rev-vdW-DF2//r2SCAN+rVV10 run on a-SiO2 surface, OH coverage 4.1 nm⁻², reaction O-H* + (O)2SiH(NMe2)* → (O)3SiH* + HNMe2 (later ligand exchange; following O-H* + SiH(NMe2)3 → O-SiH(NMe2)2* + HNMe2 and then O-H* + O-SiH(NMe2)2* → (O)2SiH(NMe2)* + HNMe2; the grafted Si is bonded to two O of the surface), A = 1.45 nm² per surface cell (remark: r2SCAN+rVV10 missed its lab check on barriers; may be largely strain; one patch of a glass that a learned potential made; the path ends above the lowest product, and the step's own rise may be far lower) finished: max(Ej − Ei) over all states i and later states j of the reaction path, including the desorbed state = 1.66 eV
LC-ωPBE-D3(BJ)/SMD//B3LYP-D4 with no outer waters and a literature proton hydration energy run on the aqueous equilibrium [Hg(HSO4)(H2O)5]⁺ ⇌ [Hg(SO4)(H2O)5] + H⁺, ligand, in any protonation state: sulfate (remark: the same calculation in ωB97M-V/SMD missed its lab check; the method's mean absolute error on like measurements is 4.1 log units) finished: dissociation constant (pKa, 25 °C) = -0.7
transition-state theory on r2SCAN+rVV10 run on a single Pt adatom at an A step (with a square microfacet) of Ir(111) (remark: this method missed its lab check on barriers; the prefactor is assumed, and may be tenfold off) finished: exchange rate per path for step descent at 25 °C = 0.52 s⁻¹, exchange rate per path for step descent at 100 °C = 170 s⁻¹, exchange rate per path for step descent at 250 °C = 130000 s⁻¹, exchange rate per path for step descent at 400 °C = 4.9e+06 s⁻¹
r2SCAN+rVV10 run on amorphous Al2O3 with an areal fluorine density of 7.2 atoms/nm², etch step HCl(g) → Cl (on 1 Al) + H (on 1 O), with the surface's O-Al and O-Al parted (HCl splitting its H-Cl bond, starting over Al and O), simulation cell of 1.11 nm² (remark: one patch of a glass that a learned potential made; the surface is metastable, as it has a lower form; charges from the smooth valence density) finished: sum of the Bader charges of the atoms from the gas phase at the TS = -0.07 e
r2SCAN molecular dynamics run on pristine (100)-oriented Si0.5Ge0.5 surface with p(2×2)-ordered asymmetric dimers, one impact of a neutral 5 eV H atom, normal impact, 0.1 Å off the highest Si site, straight-line path 0.10 Å from an Si 0.9 Å beneath the top and 1.97 Å from an Ge 3.1 Å beneath the top, slab temperature 0 K, depth zero at the host's top atom, positive beneath and negative above it (remark: one trajectory, not a mean) finished: projectile kinetic energy at 11 fs = 5.31 eV, projectile kinetic energy at 13 fs = 4.72 eV
RPBE on r2SCAN geometries run on initially clean Al(110) with 6.7 Br atoms added per nm², recoil ejection of Al from the surface, outward normal kick, Al site with 7 Al-Al and 2 Al-Br bonds to the surface, 2.24 Å down from the uppermost atom, 0.90 nm² surface cell at 0 K (remark: the same calculation in r2SCAN missed its lab check on differences between elements' cohesive energies) finished: rigid dissociation energy for loss of neutral Al (no atoms relaxed) = 3.55 eV
r2SCAN + transition-state theory run on interstitial H in amorphous In-Ga-Zn oxide (In:Ga:Zn = 10:1:1), 177-atom sample no. 6 (remark: a learned potential made the glass; not checked against measurements) finished: DH/DD at 100 °C = 1.9, DH/DD at 200 °C = 1.7, DH/DD at 300 °C = 1.6
LAK on r2SCAN geometries run on Ia-3 phase of In2O3 with hydrogen incorporated at 1.04% of its oxygen sites (4.8×10²⁰ dopants per cm³), periodic dopants in the neutral charge state, lattice vectors of the r2SCAN-relaxed undoped host, spin-orbit effects omitted (remark: not checked against measurements) finished: Fermi level position above the CBM (pristine host, same electron density, compensating jellium) = 0.814 eV